Computed values

MPB, on r2SCAN with the gap of HSE06 gives AlSiS₃ [Cmc2₁, No. 36] a shortest wavelength at which a waveguide's dispersion is anomalous of 607 nm.